Computed values

crystal & system & theory & remark & result \\
\hline
Ti at the Σ3 (111)[1-10] symmetric tilt grain boundary in bcc Mo & substituting for Mo, 5.82 solute atoms per nm² & PBEsol + Landauer transport & the same calculation in r2SCAN missed its lab check on pure metals' clean boundaries; the solute hardly binds there; the solute's site lies off the boundary plane; the functionals differ widely on the added resistance; may not be converged & change in specific resistance relative to the clean grain boundary 0.077 fΩ m²; RA product 0.849 fΩ m²; mean electron reflectance 51.5 %; Landauer G/A 0.6063 ×10¹⁵ S/m² \\
Al substituting for Ru at the Σ3 (111)[1-10] symmetric tilt grain boundary in CsCl-type RuAl & 3.24 solute atoms per nm² & r2SCAN + Landauer transport & this method missed its lab check on pure metals' clean boundaries; may not be converged & change in specific resistance relative to the clean grain boundary 0.78 fΩ m²; RA product 2.28 fΩ m²; mean electron reflectance 76.0 %; Landauer G/A 0.3331 ×10¹⁵ S/m² \\
Al at the Σ3(111)[1-10] coherent twin boundary in fcc Cu & substituting for Cu, 1.51 solute atoms per nm² & PBEsol + Landauer transport & the same calculation in r2SCAN missed its lab check on pure metals' clean boundaries; the solute hardly binds there; the solute's site lies off the boundary plane; may not be converged & change in specific resistance relative to the clean grain boundary 0.0081 fΩ m²; RA product 0.0348 fΩ m²; mean electron reflectance 3.73 %; Landauer G/A 1.073 ×10¹⁵ S/m² \\
W solute at the (10-12)[1-210] STGB in hcp Ru & substituting for Ru, 1.46 solute atoms per nm² & LAK + Landauer transport & the same calculation in r2SCAN missed its lab check on pure metals' clean boundaries; may not be converged & change in specific resistance relative to the clean grain boundary 0.004 fΩ m²; RA product 0.554 fΩ m²; mean electron reflectance 49.2 %; Landauer G/A 0.8884 ×10¹⁵ S/m² \\
interstitial H at the Σ9(221)[1-10] STGB in CsCl-type NiAl & 1.35 solute atoms per nm² & r2SCAN + Landauer transport & this method missed its lab check on pure metals' clean boundaries; a lower structure may exist; may not be converged & change in specific resistance relative to the clean grain boundary -0.010 fΩ m²; RA product 1.11 fΩ m²; mean electron reflectance 54.0 %; Landauer G/A 0.4872 ×10¹⁵ S/m² \\
Mg at the Σ5 (210)[001] symmetric tilt grain boundary of Rh (fcc) & substituting for Rh, 6.19 solute atoms per nm² & r2SCAN + Landauer transport & this method missed its lab check on pure metals' clean boundaries; may not be converged & change in specific resistance relative to the clean grain boundary 0.284 fΩ m²; RA product 0.593 fΩ m²; mean electron reflectance 58.3 %; Landauer G/A 0.9830 ×10¹⁵ S/m² \\
H at the asymmetric Σ75 52.2° GB with planes (3 -4 0)/(2 -11 10) in face-centred cubic Ir & lowest arrangement found, 3.61 solute atoms per nm² & r2SCAN + Landauer transport & this method missed its lab check on pure metals' clean boundaries & change in specific resistance relative to the clean grain boundary 0.003 fΩ m²; RA product 0.590 fΩ m²; ⟨R⟩ for electrons impinging from the (3 -4 0) grain 54.8 %; ⟨R⟩ for electrons impinging from the (2 -11 10) grain 54.1 %; Landauer G/A 0.9229 ×10¹⁵ S/m² \\
interstitial H at the Σ5 (310)[001] symmetric tilt grain boundary in fluorite CoSi2 & 1.12 solute atoms per nm² & r2SCAN + Landauer transport & this method missed its lab check on pure metals' clean boundaries; a lower structure may exist; may not be converged & change in specific resistance relative to the clean grain boundary 0.16 fΩ m²; RA product 2.51 fΩ m²; mean electron reflectance 66.7 %; Landauer G/A 0.2651 ×10¹⁵ S/m² \\